scheelite-type BiLiF₄ (101) by r²SCAN+rVV10 → VBM depth below vacuum 7.88 eV
δ-aluminium hydroxide (100) by r²SCAN+rVV10 → VBM depth below vacuum 7.21 eV